Simulation summary

We ran SOGGA on FeSeS (Pmn2$_1$) (+0.75% shear, axes [010] and [001]) and found that its E$_{strained}$ − E$_{unstrained}$ is 0.373 meV per atom and its shear stress is 1.126 GPa.
When Ta$_4$Au (I4/m) (ε$_{biax}$ = +1% in the (110) plane) is calculated with EAM (force field), the E$_{strained}$ − E$_{unstrained}$ is 2.272 meV per atom and the direction-averaged in-plane stress σ$_{ip}$ (positive for tension) is 1.976 GPa.
We ran r²SCAN on monoclinic zirconium molybdate (C2/c) ([001] axis strained uniaxially by -0.75%) and found that its E$_{strained}$ − E$_{unstrained}$ is 0.358 meV per atom and its uniaxial stress (+ tensile, − compressive) is -1.161 GPa.
When Ba$_2$BiNbO$_6$ (R$\bar{3}$) (+2% (0001) biaxial strain, out-of-plane dimension fixed) is calculated with r²SCAN, the E$_{strained}$ − E$_{unstrained}$ is 12.05 meV per atom and the direction-averaged in-plane stress σ$_{ip}$ (positive for tension) is 5.822 GPa.
When PtIr$_2$Cu$_3$ (P$\bar{6}$m2) (ε$_{biax}$ = +2.25% in the (0001) plane) is calculated with MACE-MPA-0 (machine-learned potential), the E$_{strained}$ − E$_{unstrained}$ is 18.32 meV per atom and the direction-averaged in-plane stress σ$_{ip}$ (positive for tension) is 9.092 GPa.
We ran r2SCAN+rVV10 on AlBN$_2$ (Pm) ([100] axis strained uniaxially by +2%) and found that its E$_{strained}$ − E$_{unstrained}$ is 2.645 meV per atom and its uniaxial stress (+ tensile, − compressive) is 4.417 GPa.
We ran rVV10 on HfSnPtSe6 (R3) (+2.4% biaxial strain in the (0001) plane, other dimensions held) and found that its E$_{strained}$ − E$_{unstrained}$ is 10.66 meV per atom and its direction-averaged in-plane stress σ$_{ip}$ (positive for tension) is 2.664 GPa.
We ran PET-OMAD-S (machine-learned potential) on Sc2S2Te (Immm) (+4.5% biaxial strain in the (100) plane, other dimensions held) and found that its E$_{strained}$ − E$_{unstrained}$ is 34.98 meV per atom and its direction-averaged in-plane stress σ$_{ip}$ (positive for tension) is 4.607 GPa.